[HSE12] MnNi2Al3 (P4/mmm), (110) surface, 5.9 Å film: calculated energy gap = 0.00 eV
[revTPSS] SrCaSiO4 (P21/m), Al substituting for Si, 1 in 4: total magnetic moment per cell = 1 μB, largest single-site spin moment (m_max) = 0.545 μB
[PET-OMat-S (machine-learned potential)] CsFeGaF6 (P312): mean atomic volume = 18.8 Å³/atom
[HSE] intermetallic YPt2In (P21/m, #11), (010) face, 4.4-Å-thick slab (remark: doubtful): average DOS within approximately ±0.2 eV of the Fermi level = 0.358 states/eV per atom
[HSE] intermetallic Ni3Cu (Imm2, #44), (100) face, 4.9-Å-thick slab: calculated energy gap = 0.00 eV
[PBEsol+DMFT] 2H-niobium(IV) sulfide: highest long-lived on-site d-electron moment in the paramagnetic (PM) phase = 0.265 μB, maximum instantaneous local moment of a d shell = 1.694 μB
[EV93] intermetallic TaWCo4 (P-3m1, #164), (10-10) face, 8.1-Å-thick slab: average DOS within approximately ±0.2 eV of the Fermi level = 1.386 states/eV per atom
[GGA-PBEsol] TaIr4Al5 (P4/mmm), (110) surface, 8.3 Å film: E_vac − EF = 4.86 eV
[TM] Cs3CdBr5 (I4/mcm), Al substituting for Cd, 1 in 4: total magnetic moment per cell = 1 μB, largest single-site spin moment (m_max) = 0.272 μB
[r²SCAN] Heusler FeCo2Ge (Fm-3m), Mg substituting for Fe, 1 in 8: unit-cell edge length a = 5.706 angstrom, average distance from the impurity site to the 8 nearest atoms = 2.539 angstrom, ΔV_atom/V_atom = 0.111 %
[rev-vdW-DF2] intermetallic Rh2AgZn3 (Cmmm, #65) (remark: doubtful: it includes the strain energy of another functional's geometry): enthalpy of formation = -0.31 eV/atom
[r2SCAN+SOC] Rh3GeBi2 (Cmc21, #36): calculated energy gap = 0.00 eV
[r²SCAN] Ga4AlN4P (Imm2, #44), neutral aluminum antisite on the phosphorus site, 50 atoms per supercell, pure elements as reference: E_form = 2.56 eV
[r2SCAN+rVV10] NbMnRh6 (P4/mmm): average DOS within approximately ±0.4 eV of the Fermi level = 0.881 states/eV per atom, spin polarization ratio near the Fermi energy = 14.15 %, largest single-site spin moment (m_max) = 3.947 μB
[PBEsol+DMFT] Rh4Co (C2/m), (001) surface, 5.6 Å film: highest long-lived on-site d-electron moment in the paramagnetic (PM) phase = 1.104 μB, maximum instantaneous local moment of a d shell = 1.756 μB, effective mass enhancement = 1.760
[HSE] Ag2MoBr6, neutral Mo-on-Ag antisite in a sheet, 36-atom cell: E_vac − EF = 6.64 eV